Simulation summary

crystal & symmetry & case & method & remark & result & lab value \\
\hline
Mg3ZnO4 & R-3m & -0.5% uniaxial strain along [0001] & GGA-PBE & - & lattice parameter along the a axis 3.027 Å; lattice parameter c 29.43 Å; ρ$_{calc}$ 4.313 g/cm³; avg. NN distance r$_{NN}$ 2.127 Å; shortest O–neighbor distance in the first coordination shell 2.115 Å; longest O bond length in the first coordination shell 2.163 Å & - \\
Au$_3$Ag$_2$Cu$_2$In$_2$ & P3m1, trigonal & - & MACE-MPA-0 (machine-learned potential) & - & C$_{11}$ 137.3 GPa; C$_{12}$ 94.71 GPa; C$_{13}$ 72.55 GPa; C$_{33}$ 140.1 GPa; C$_{44}$ 7.22 GPa & - \\
Cu$_2$InAlO$_4$ & C2/m, monoclinic & +0.5% biaxial strain in the (001) plane & r²SCAN & - & CBM effective mass 0.53 m₀ & - \\
vacancy-ordered double perovskite Cs2SnCl6 & Fm-3m & +0.75% biaxial strain in the (001) plane & r²SCAN & - & strain energy per atom 0.039 meV/atom; average in-plane stress (σ$_{xx}$ + σ$_{yy}$)/2 (tensile > 0) 0.137 GPa & - \\
rock-salt SiC & Fm-3m & - & PBE+D3 & - & near-Fermi-level density of states (DOS, window half-width ≈ 0.2 eV) 0.144 states/eV per atom; E − E(P63mc) 733.7 meV/atom & - \\
MoRuN2 & Cmc21 & - & GGA-PBE & - & longest Mo bond length in the first coordination shell 2.290 Å & - \\
RbFeMo$_2$O$_8$ & P$\bar{3}$m1, trigonal & +3% uniaxial strain along [1-100], other dimensions held & PET-OMat-S (machine-learned potential) & - & strain energy per atom 4.946 meV/atom; stress along the uniaxial loading direction (positive for tension) 2.739 GPa & - \\
Cd$_3$HgSTe$_3$ & Pmm2, orthorhombic & - & GGA-PBEsol & - & E$_f$ -0.34 eV/atom & - \\
ScInN$_2$ & R$\bar{3}$m, rhombohedral & - & LDA (VWN) & - & hole conductivity effective mass (directional harmonic mean) 0.400 m₀ & - \\
NiPt & Pm$\bar{3}$m, cubic & at 1.5 GPa & PET-OMat-S (machine-learned potential) & - & ΔH relative to the CuPt structure type 47.39 meV/atom & - \\
BaCaZr2O6 & I-42m & on the lattice of BaSrZr2O6 & HSE06@PBE & - & calculated VBM–CBM gap 5.42 eV & - \\
HfZrO4 & R-3m & - & r²SCAN & - & hole conductivity effective mass (directional harmonic mean) 0.706 m₀ & - \\
Bi$_2$RuFeO$_6$ & R3, rhombohedral & - & MACE-MPA-0 (machine-learned potential) & without LO-TO splitting & maximum zone-center phonon frequency (no LO-TO splitting) 394 cm^-1 & - \\
CaCl2-type CaBr2 & Pnnm & +1% uniaxial strain along [010], other dimensions held & GGA-PBEsol & - & low-frequency dielectric constant 7.5 & - \\
Ag3SI & R32 & - & GGA-PBE & - & calculated VBM–CBM gap 0.27 eV & Ag3SI (β, Pm-3m): optical gap = 1.11 eV (298 K, annealed, photoacoustic spectroscopy) \\
CuInAsCl & I2$_1$2$_1$2$_1$, orthorhombic & - & PET-MAD-S 1.6 (machine-learned potential) & - & bulk modulus 44 GPa & - \\
ReV₂WS₈ & P-6m2, No. 187 & - & PBE+D3(BJ) & - & near-Fermi-level density of states (DOS, window half-width ≈ 0.4 eV) 0.500 states/eV per atom; spin polarisation of the electronic states near the Fermi level -6.09 %; maximum local spin moment 0.474 Bohr magnetons & - \\
W$_2$PtNi & Pmmm, orthorhombic & +0.5% biaxial strain in the (001) plane & EAM (force field) & without LO-TO splitting & maximum zone-center phonon frequency (no LO-TO splitting) 208 cm^-1 & - \\
CoFe & Cmmm, orthorhombic & +1.5% uniaxial strain along [001] & GGA-PBEsol & - & calculated VBM–CBM gap 0.00 eV & unstrained CoFe (phase not stated): band gap = 0 eV (metallic, no gap) \\
Rb$_4$Cu$_3$CoF$_{12}$ & Amm2, orthorhombic & - & PBE+U & - & net spin moment 0.10 μ_B/atom & - \\
GdNi5 & P6/mmm & +1.5% uniaxial strain along [11-20] & GGA-PBEsol & - & lattice parameter along the a axis 4.823 Å; lattice parameter c 3.888 Å; ρ$_{calc}$ 9.459 g/cm³; avg. NN distance r$_{NN}$ 2.455 Å; shortest Ni–neighbor distance in the first coordination shell 2.384 Å; longest Ni bond length in the first coordination shell 2.449 Å & unstrained GdNi5 (CaCu5 type, P6/mmm): a = 4.906, c = 3.968 Å, density = 9.07 g/cm³ (X-ray density from lattice constants) \\
Fe8Co7Ni & P4/mmm & at 9 GPa & GGA-PBE & - & volumetric change -4.259 % & - \\
GeSi3 & R3m & - & GGA-PBEsol & - & C$_{33}$ 177.5 GPa; C$_{44}$ 52.23 GPa & - \\
Pb$_7$SeTe$_6$ & C2/m, monoclinic & - & PET-OMat-S (machine-learned potential) & - & Hill shear modulus 17.64 GPa; Young's modulus (Voigt–Reuss–Hill average) 45.59 GPa & - \\
Ba$_2$Si$_3$Ge & C222$_1$, orthorhombic & - & SevenNet-0 (machine-learned potential) & - & average volume per atom 27.0 A^3/atom & - \\
GaIn$_3$N$_4$ & P3m1, trigonal & - & PET-MAD-S 1.6 (machine-learned potential) & - & average volume per atom 14.5 A^3/atom & - \\
LiInO2 & I41/amd & +3% biaxial strain in the (001) plane, other dimensions held & r2SCAN+rVV10 & doubtful & hole conductivity effective mass (directional harmonic mean) 1.466 m₀ & - \\
K$_5$SnAs$_3$ & P2$_1$/c, monoclinic & - & GGA-PBEsol & - & calculated VBM–CBM gap 0.59 eV & - \\
Zn$_3$InGaO$_6$ & R3m, rhombohedral & +1% uniaxial strain along [0001] & MACE-MPA-0 (machine-learned potential) & - & strain energy per atom 0.640 meV/atom; stress along the uniaxial loading direction (positive for tension) 1.670 GPa & - \\
NaLaSn$_2$O$_6$ & P4/mmm, tetragonal & - & HSE & - & calculated VBM–CBM gap 3.30 eV & - \\
SnSi$_3$O$_8$ & C2, monoclinic & on the lattice of GeSi3O8 & RPBE & - & calculated VBM–CBM gap 3.69 eV & - \\
Li$_2$NbSbO$_6$ & R$\bar{3}$, rhombohedral & - & SevenNet-l3i5 (machine-learned potential) & without LO-TO splitting & maximum zone-center phonon frequency (no LO-TO splitting) 809 cm^-1 & - \\